Simulation summary

1. PH₃ on clean monoclinic HfO₂(001), undissociated, 0.95 molecules/nm²: r2SCAN+rVV10 (remark: the surface is metastable, as it has a lower form) Bader charge on the adsorbate (net, positive for electron loss) 0.08 e, adsorption-induced vacuum level shift -0.69 eV
2. NH₃ on Rh(111) with 7.9 preadsorbed NH per nm², 1.01 nm² surface supercell: rev-vdW-DF2 Bader charge on the adsorbate (net) 0.00 e, ΔWF on adsorption -0.03 eV, wavenumber of the stiffest harmonic adsorbate mode 3480 cm-1
3. MoO(NH₂)Cl₄ adsorbed on the Mo/N-terminated (001) surface of β-Mo₂N: rev-vdW-DF2 (remark: some starts fell apart, so it may be short-lived) Bader charge on the adsorbate (net) -2.24 e, ΔΦ upon adsorption (1 adsorbate per 1.08 nm²) 1.11 eV, wavenumber of the stiffest harmonic adsorbate mode 3391 cm-1
4. adsorbed HCl on bare Mo(110), undissociated, 0.89 molecules/nm²: r2SCAN+rVV10 (remark: at best metastable, as a reacted form is lower in r2SCAN+rVV10) Bader charge on the adsorbate (net, positive for electron loss) -0.02 e, adsorbate-induced work-function shift, Δφ -0.42 eV